Simulation summary

At the HSE level, Sc4AgAuHgAl in C2/m shows an electronic density of states near the Fermi level (within about 0.4 eV) of 0.523 states/eV per atom and a Sc4Ag2HgAl–Sc4Au2HgAl mixing energy (R-3m endmembers as reference) of -3.241 meV/atom.
At the BEEF-vdW level, a (001) film of MnNi2 (about 11 Å thick ({100} on the underlying cubic axes)) shows an electronic density of states near the Fermi level (within about 0.2 eV) of 0.966 states/eV per atom, a spin polarisation of the electronic states near the Fermi level of 19.58 % and a max. atomic spin moment m_s of 3.720 Bohr magnetons.
At the r²SCAN level, NbV2C2 in R-3m shows an elastic stiffness constant C33 of 435.9 GPa, an elastic stiffness constant C44 of 99.30 GPa, a Voigt-Reuss-Hill Poisson ratio ν_VRH of 0.264, a speed of sound (longitudinal, polycrystalline) of 8.075 km/s, a shear sound speed (polycrystalline) of 4.573 km/s and a Debye temperature from elastic constants of 678.2 K.
At the GAM level, a (100)-oriented Ga2Ca3Ge2 surface in Immm (10.1 Å thick film) shows a work function Φ of 3.53 eV.
According to HSE, a neutral Ag vacancy in ScAgTe2 in P-421m (32-atom cell) (remark: doubtful: the run may have ended in a false, metastable or unconverged electronic or spin state) has a calculated energy gap between occupied and unoccupied states of 0.000 eV.
According to GGA-PBEsol, a neutral Ag interstitial in RbAg3Se2 in P-3m1 (36-atom cell, from the pure elements) has a defect formation energy of 1.40 eV.
According to HSE, NiTaTi2 in P4/mmm (remark: doubtful: it includes the strain energy of another functional's geometry) has a formation enthalpy of -0.16 eV atom⁻¹.
At the r²SCAN level, Ni2Nb in I4/mmm shows an a-axis length of 3.159 Å, a lattice parameter c of 7.813 Å, a ρ_calc of 8.959 g/cc, a mean nearest-neighbor separation of 2.583 Å and a minimum interatomic distance of 2.581 Å.